Simulation summary

adsorbate-free Si(001)-2×1 with SB steps in the rebonded configuration, reaction Si2H6(g) → Si2H5* + H* (dissociative adsorption) at the two atoms of the upper terrace's last dimer (bare Si and bare Si), 4.73 nm² slab cell
functional: transition-state theory on HSE06-D3(BJ)//r2SCAN+rVV10
remark: r2SCAN+rVV10 missed its lab check on barriers; the steps were kept buckled, though a level form with spins is lower in some methods
log10 of the rate constant in s⁻¹ from the adsorbed state at 800 °C: 10.1
log10 of the rate constant in s⁻¹ from the adsorbed state at 1000 °C: 10.4